First-principles data

Within DFT (PBEsol), VNiCu [Imm2] (-1.5% uniaxial strain along [001]) is found to have a cell volume per atom of 11.3 Å3/atom. Within DFT (PBEsol), LiFeN [P63mc] (+0.75% uniaxial strain along [0001]) is found to have a frequency of the lowest Γ-point optical mode (negative values denote imaginary frequencies) of 59.70 cm-1. Within vdW-DF, a sheet of VSe2 (remark: doubtful) is found to have a N(E) within ~0.2 eV of E_F of 0.548 states/eV per atom and a highest spin magnetic moment among all atomic sites of 1.307 μ_B. orthorhombic Ba2OI2 [Cmmm] was studied in DFT (PBE) (remark: doubtful), where its reciprocal of the direction-averaged inverse hole effective mass equals 0.639 m₀. tetragonal NbNi9Ga2 [P4/mmm] (biaxial ε_∥ = +1%, (001) plane) was studied in PET-OMat-S (machine-learned potential), where its strain-induced change in total energy equals 1.715 meV atom⁻¹ and its average in-plane normal stress (+ tensile, − compressive) equals 2.288 GPa. Within DFT (PBEsol), trigonal GdLuO3 [P3m1] (keeping the GdScO3 lattice) is found to have a net magnetization of 1.40 μB per atom. ScTe [P63mc] was studied in DFT (PBE), where its N(E) within ~0.2 eV of E_F equals 1.892 states/eV per atom, its average Fermi velocity equals 1.300 10⁵ m/s and its total energy with respect to the NiAs structure type equals 446.2 meV atom⁻¹. An isolated sheet of Sn3GeSSe2Te (keeping the Pb3GeSSe2Te lattice) was studied in DFT (PBE) (remark: doubtful), where its CBM depth below vacuum equals 3.61 eV.